DFT results

Cu₂ZnSi₀.₅Ge₀.₅Te₄ (I4̄2m), random mixed crystal; r²SCAN+rVV10; energy of mixing 0.3 meV atom⁻¹; ΔH_mix/[x(1 − x)] 0.010 eV per shared site; theoretical density 5.91 g/cm³; relative volume of mixing ΔV_mix/V_Vegard 0.0 %